| formula | space group | system | functional | remark | result | experiment |
|---|---|---|---|---|---|---|
| RbAgAu₂Te₂ | Cmme, no. 67 | - | r²SCAN+rVV10 | - | net magnetic moment 0.0 μB per atom | - |
| KAgTa₂O₆ | Fm3̄m, no. 225 | start: r²SCAN | GW (G₀W₀@r²SCAN) | - | calculated band gap 3.8 eV | - |
| PbBiO₂Br | Cmcm, no. 63 | - | r²SCAN+rVV10 | - | density 8.62 g/cm³; energy above competing phases -73 meV/atom; cohesive energy 3.95 eV/atom | - |
| Rb₃BiF₆ | R3, no. 146 | - | r²SCAN, under hydrostatic pressure | - | bulk modulus under hydrostatic pressure 19 GPa | - |
| FeCoPt | Imm2, no. 44 | - | r²SCAN | - | net magnetic moment 1.8 μB per atom | - |
| HfOs2B | Pnma | - | r²SCAN | - | formation energy -0.5 eV per atom | - |
| half-Heusler ScNiSb | - | - | HSE06 with spin-orbit coupling | - | excess of the least direct gap over the band gap by HSE06 with spin-orbit coupling 1.15 eV; narrowing of HSE06's band gap by spin-orbit coupling 0.04 eV | - |
| La4AsP3 | R-3m | - | r²SCANh | - | net magnetic moment 0.0 μB per atom | - |
| Fe₂O₃ | C2/m, no. 12 | - | r²SCAN+U | - | largest atomic moment 3.95 μB; magnetisation 0.00 T; lead of parallel spins over the best other order -103 meV per magnetic atom | Fe2O3 (hematite, R-3c): ordered moment = 4.9 μB (for Fe, bulk); Fe2O3 (maghemite (γ)): saturation magnetisation = 0.54 T (298 K) |
| Sb₂O₃ | I4̄3m, no. 217 | - | GGA-PBE | - | net magnetic moment 0.0 μB per atom | - |
| Cs3NiO2(O2)2 | P-1 | - | r²SCAN+U | - | density 4.05 g/cm³; energy above competing phases 15 meV/atom | - |
| Rb2KInF6 | Fm-3m | - | PBE0 | - | formation energy -2.8 eV per atom | - |
| 4H-BaRhO₃ | - | - | PBEsol+DMFT at 600 K | - | magnetic ions' share of the states at the poorer edge of the gap by DMFT, taken as 0 if there is no gap or a wide band sets it 0.0 % | - |
| Ba2EuSbO6 | Fm-3m | - | r²SCAN | - | energy given off on taking up CO2 1.72 eV per molecule; mass that the first step takes up as CO2 11.4 % | - |
| Li3Ni2SbO6 | C2/m | - | r²SCAN+U | - | calculated band gap 3.7 eV | - |
| Cs₂Se | Fm3̄m, no. 225 | - | HSE06, on r²SCAN+rVV10's cells | - | HSE06 gap's slope with pressure 142.3 meV per GPa | - |
| SrLaO₂Cl | Cmcm, no. 63 | - | r²SCAN+D3 | - | volume 21 Å³ per atom | - |
| Ca₂YH₇ | Imm2, no. 44 | - | r²SCAN | - | volume 11 Å³ per atom | - |
| cubic ZrO2 | Fm-3m | - | GGA-PBE | - | net magnetic moment 0.0 μB per atom | - |
| AgMnF₄ | P2₁/c, no. 14 | - | GGA-PBE | - | net magnetic moment 0.7 μB per atom | - |
| Li₂TiF₆ | P4₂/mnm, no. 136 | - | r²SCAN | - | net magnetic moment 0.0 μB per atom | - |
| KMoCl₃ | C2/m, no. 12 | - | r²SCAN+U+rVV10 | - | density 2.95 g/cm³; energy above competing phases 147 meV/atom | - |
| MgMnSi₂O₆ | C2/c, no. 15 | - | r²SCAN+U | - | volume 11 Å³ per atom | - |
| Sr₂CuRhO₆ | I4/m, no. 87 | - | r²SCAN | - | volume 12 Å³ per atom | - |
| chalcopyrite CuBSe₂ | I4̄2d, no. 122 | - | HSE | - | calculated least direct gap 2.40 eV | - |
| AlOF | Pmmn, no. 59 | - | r²SCAN | - | density 3.40 g/cm³; cohesive energy 5.93 eV/atom | - |
| KDyO₂ | R3̄m, no. 166 | - | HSE | 4f levels left out | calculated band gap 5.5 eV | - |
| Sr₂MnAlO₅ | Pnma, no. 62 | - | r²SCAN+U | - | largest atomic moment 3.28 μB; magnetisation 0.00 T; lead of parallel spins over the best other order -10 meV per magnetic atom | - |
| OsNb₄N₃H₂ | P6̄m2, no. 187 | - | r²SCAN | - | density 10.01 g/cm³; energy above competing phases 53 meV/atom; cohesive energy 6.12 eV/atom; states at Fermi level 0.10 per eV per atom | - |
| CsCoO₂ | P4/nmm, no. 129 | - | r²SCAN+U | - | volume 17 Å³ per atom | - |
| NaNiMnF₆ | P1, no. 1 | - | r²SCAN+U | - | largest atomic moment 3.33 μB; magnetisation 0.00 T; lead of parallel spins over the best other order -24 meV per magnetic atom | - |
| Li₂ZrN₂ | P3̄m1, no. 164 | - | r²SCAN | - | density 4.37 g/cm³; energy above competing phases -114 meV/atom; cohesive energy 5.00 eV/atom | - |